ScWMoB6 [R3m] was studied in r2SCAN meta-GGA, where its D$_{calc}$ equals 7.72 g cm⁻³, its energy above the lowest-energy combination of other phases equals 22 meV/atom, its energy of cohesion equals 6.70 eV/atom and its electronic DOS g(E$_F$) equals 0.19 per eV per atom.

Within r2SCAN meta-GGA, Li2MgHfNb2W3O18 [P3] is found to have an enthalpy of formation of -2.69 eV/atom.

Within r2SCAN meta-GGA, Ga1 Li1 O6 Ti2 [R3, No. 146] is found to have a D$_{calc}$ of 4.50 g cm⁻³, an energy above the lowest-energy combination of other phases of 40 meV/atom and an energy of cohesion of 5.94 eV/atom.

Hf2 Pt3 Ti1 Zn3 [P6$_3$/mmc, No. 194] was studied in r2SCAN meta-GGA, where its enthalpy of formation equals -0.80 eV/atom.

maricite-type sodium nickel orthophosphate was studied in r²SCAN+U, where its D$_{calc}$ equals 3.99 g cm⁻³ and its energy above the lowest-energy combination of other phases equals -2 meV/atom.

In5 S4 Se2 [R$\bar{3}$m, No. 166] was studied in r²SCAN+rVV10, where its spectral width of the hyperbolic region equals 0.18 eV, its CIELAB chroma C*$_{ab}$ equals 19, its lightness index L* equals 62, its red–green coordinate a* equals 19, its b* color value (+ yellow, − blue) equals -1 and its smallest eigenvalue of the plasma frequency tensor equals 1.25 eV.

Al1 Au1 Hg2 Te4 [I$\bar{4}$2m, No. 121] was studied in r²SCAN+rVV10, where its D$_{calc}$ equals 7.35 g cm⁻³ and its energy of cohesion equals 2.61 eV/atom.

Within r2SCAN meta-GGA, Si1 Ti3 [P6$_3$/mmc, No. 194] is found to have an enthalpy of formation of -0.47 eV/atom.

Within r2SCAN meta-GGA, NaCl-type scandium monobismuthide is found to have an enthalpy of formation of -0.84 eV/atom.

In2 Sb1 Se2 [C2/m, No. 12] (wavelength: 980, thickness: 1000, diameter: 20, bias: 1, gap: HSE06, bands: hse06) was studied in a photodiode's simulation (drift-diffusion, with HSE06's gap and carriers and r²SCAN+rVV10's spectrum), where its QE at 980 nm equals 0.00 % and its efficiency-bandwidth product equals 0.00 GHz.

Within r2SCAN meta-GGA, Cr1 F1 K1 O4 Zn1 [P$\bar{1}$, No. 2] is found to have a D$_{calc}$ of 3.73 g cm⁻³, an energy above the lowest-energy combination of other phases of -2 meV/atom and an energy of cohesion of 4.36 eV/atom.

Within r2SCAN meta-GGA, Ba4 F1 N8 Rb1 Zr4 [P4/nmm, No. 129] is found to have a total magnetic moment per atom of 0.00 μ_B/atom.

Within r2SCAN meta-GGA, Mn1 O8 Tb2 V1 [I$\bar{4}$m2, No. 119] is found to have a D$_{calc}$ of 5.74 g cm⁻³ and an energy above the lowest-energy combination of other phases of 27 meV/atom.

NaZnSb [Pbca] was studied in G₀W₀@r²SCAN (with r²SCAN's spin-orbit coupling added), where its calculated spin-orbit-corrected G0W0 minimum direct gap equals 0.77 eV and its calculated direct QP gap minus fundamental QP gap (G_0W_0, SOC included) equals 0.03 eV.

Within AMSET (on HSE06's bands), Ga1 In1 Se3 [Cm, No. 8] (wavelength: 980, thickness: 1500, diameter: 20, bias: 2, gap: HSE06, bands: hse06, shift: -0.5) (remark: with an input set by hand) is found to have an electron mobility in the photodiode of 233.6 cm2/V·s and a μ$_h$ (photodiode) of 18.2 cm2/V·s.

Within AMSET without the carriers' screening of phonons (r²SCAN's bands fitted to HSE06's, with spin-orbit coupling), Sb2 Zn1 [Pna2$_1$, No. 33] (temperature: 600, bands: hse06, carriers: electrons, doping: 19) is found to have an inverse electron lifetime due to polar phonons in the impurity-free crystal at 600 K of 15.1 per ps and an AMSET-predicted Seebeck coefficient α at 600 K for 10¹⁹ cm⁻³ electron doping of -388 μV K⁻¹.